Simulation summary

orthorhombic ordered Hg0.6Mg0.4S0.8Se0.2 [Imm2]
functional: r2SCAN
crystallographic density Dx: 6.937 g/cm3
average nearest-neighbor distance: 2.673 angstrom
unit cell dimension a: 3.871 angstrom
lattice constant b: 5.403 angstrom
c: 19.63 angstrom
average bond length from Hg to its 6 closest atoms: 2.773 angstrom

L12 InAg3, substitutional lutetium on the silver site, 1-in-24 replacement
functional: r2SCAN-L
remark: doubtful: it includes the strain energy of another functional's geometry
substitution energy: -0.66 eV

orthorhombic PtKRbTe2(100) surface [Imm2], 8.0 Å slab
functional: HSE06
work function Φ: 3.48 eV

orthorhombic Al6Ag6Y2La [Fmmm]
functional: TM
remark: doubtful: it includes the strain energy of another functional's geometry
energy of mixing ΔE_mix (reference states: YAg2Al2 and LaAg2Al2, both in space group I4/mmm): -0.001 meV/atom